Compound	Symmetry	System	Method	Remark	Specific surface energy [J/m^2]
TiRh5	Cmmm	(100) surface, 7.6 Å film	HSE06	doubtful: it includes the strain energy of another functional's geometry	2.70
Li2CaBr4	C2/m, monoclinic	(110) surface, film thickness 4.0 Å	PET-MAD-S 1.6 (machine-learned potential)	-	0.23
PdZn5	P-62m, hexagonal	(10-10) surface, film thickness 8.2 Å	HSE06	doubtful: it includes the strain energy of another functional's geometry	0.97
MgBeSe2	I-42d, tetragonal	(110) surface, film thickness 4.0 Å	PBEsol	-	0.42
AuBiO2	P21/m	(010) surface, 10.9 Å film	PBEsol	-	0.45
Cu2CdSiS3Se	Cm, monoclinic	(010) surface, film thickness 7.7 Å	LDA	doubtful: it includes the strain energy of another functional's geometry	0.81
CdZn2S2Se	P63mc	(10-10) surface, 6.8 Å film	r²SCAN+SOC	doubtful: it includes the strain energy of another functional's geometry	0.38
Ti2Ta2C3	C2/m	(001) surface, 15.5 Å film	r2SCAN	-	2.39
HfZr2NbN4	R-3m, rhombohedral	(11-20) surface, film thickness 4.8 Å	HSE06	doubtful: it includes the strain energy of another functional's geometry	2.80
NaBaAgSnSe4	I-4, tetragonal	(100) surface, film thickness 7.4 Å	optB88-vdW	doubtful: it includes the strain energy of another functional's geometry	0.37
TaRuCu2	I4/mmm, tetragonal	(100) surface, film thickness 5.4 Å	HSE06	doubtful: it includes the strain energy of another functional's geometry	2.79
Sn2Ge3C	Imm2	(100) surface, 9.7 Å film	r2SCAN	-	0.59
KNa2P	Pmmn	(100) surface, 14.7 Å film	PBEsol	-	0.47
LaY2ScO6	Cm	(010) surface, 7.4 Å film	r2SCAN	-	1.12
Nb2Ru	I4/mmm, tetragonal	(001) surface, film thickness 4.8 Å	optB88-vdW	doubtful: it includes the strain energy of another functional's geometry	3.08
CaRhBi	Pnma	(010) surface, 9.3 Å film	PBEsol	-	0.85
BaAu4As2	C2/m, monoclinic	(100) surface, film thickness 12.0 Å	r2SCAN	-	0.62
SrSc4Ni5	P4/mmm	(110) surface, 9.0 Å film	r²SCAN+rVV10	-	1.32
Ag5Al2	I4/mmm, tetragonal	(110) surface, film thickness 8.7 Å	HSE06	doubtful: it includes the strain energy of another functional's geometry	0.90
LaYRuCu	F-43m, cubic	(110) surface, film thickness 4.9 Å	vdW-DF3-opt1	doubtful: it includes the strain energy of another functional's geometry	0.96
Hf2GaC	P63/mmc	(11-20) surface, 8.1 Å film	HSE06	doubtful: it includes the strain energy of another functional's geometry	2.50
ordered CdS0.75Te0.25	R3m, rhombohedral	(11-20) surface, film thickness 4.2 Å	SG4	doubtful: it includes the strain energy of another functional's geometry	0.23
LuAg4	I4/m, tetragonal	(100) surface, film thickness 9.9 Å	HSE06	doubtful: it includes the strain energy of another functional's geometry	1.25
In3PSb2	P-3m1, trigonal	(11-20) surface, film thickness 8.0 Å	HSE06	doubtful: it includes the strain energy of another functional's geometry	0.45